r2SCAN gives Tl2SnI6 (space group Fm-3m) a V/N of 41.5 Å³ per atom.
vdW-DF-cx gives rhombohedral Y3Te4 (space group R-3m, No. 166) a V/N of 31.7 Å³ per atom.